compound & method & remark & result & expt. \\
\hline
LaPd$_3$ (111) (Pm$\bar{3}$m) on top of Ir$_2$P (111) (Fm$\bar{3}$m) & r2SCAN+rVV10 & - & W$_{sep}$ 2.88 J/m^2; shortest film–substrate distance 2.34 Å; contact potential V$_c$ -1.35 eV & - \\
AlNbO$_4$ (001) (C2/m) on InSe (0001) (P$\bar{6}$m2) & r2SCAN+rVV10 with HSE06 band edges & - & E$_v$(AlNbO$_4$) - E$_v$(InSe) -2.92 eV; E$_c$(AlNbO$_4$) - E$_c$(InSe) 1.10 eV & - \\
junction between AlP$_{0.5}$As$_{0.5}$ and Al$_{0.625}$In$_{0.375}$P on AlAs$_{0.4375}$P$_{0.5625}$(001) & HSE06 + SOC & - & E$_c$(Al0.625In0.375P) - E$_c$(AlP0.5As0.5) 0.093 eV; E$_v$(AlP0.5As0.5) - E$_v$(Al0.625In0.375P) 0.000 eV; theoretical bandgap of AlP0.5As0.5 2.050 eV; theoretical bandgap of Al0.625In0.375P 2.143 eV & - \\
TaPd$_2$ contact on ZnO (0001) & r2SCAN with HSE06 band edges & this method failed its lab check & n-SBH -0.83 eV; p-SBH 3.33 eV & - \\
TaSi on a-HfO$_2$ & r2SCAN & a learned potential made the glass & Φ$_m$,vac (separated metal slab) 4.227 eV; unrelaxed W$_{sep}$ 1.826 J/m^2 & - \\
Hf$_5$Ga$_3$ contact on AlGaN$_2$ (000$\bar{1}$) & r2SCAN & - & interface energy per unit area -0.52 J/m^2 & - \\
Bi contact on ZnS (110) & r2SCAN with HSE06 band edges & this method failed a lab check: a barrier's change between two contacts on one III–V crystal; this method failed a lab check: a barrier's change between two nitrides or other such compounds on Si or Ge & n-SBH 1.31 eV; p-SBH 2.05 eV & Bi on ZnS: Schottky barrier for electrons 1.14 eV (300 K, n-type, highest reported value) \\
PdGe (011) (Pnma) on top of V$_3$Sn (111) (Pm$\bar{3}$n) & r2SCAN+rVV10 & - & W$_{sep}$ 3.56 J/m^2; shortest film–substrate distance 2.38 Å; contact potential V$_c$ 0.67 eV & - \\